Simulation summary

GGA-PBEsol run on tetragonal Ta2CO [P4/mmm, #123] (remark: doubtful: the cell and its end members may not have kept one structure) finished: formation energy referenced to the Fm-3m phases of TaC and TaO = -50.67 meV atom⁻¹